Computed values

detailed balance with unit sticking on r²SCAN+rVV10//rev-vdW-DF2 gives CH₃CCH/Ti₅Si₃(0001) with mixed Si/Ti termination (remark: the same calculation in rev-vdW-DF2 missed its lab check on binding energies; run without spin, with rev-vdW-DF2's change with spin added; the program warned about an electronic state) a log10 of the desorption rate constant in s⁻¹ (200 °C) of -29.9, a log10 of the desorption rate constant in s⁻¹ (300 °C) of -21.6 and a log10 of the desorption rate constant in s⁻¹ (400 °C) of -15.7.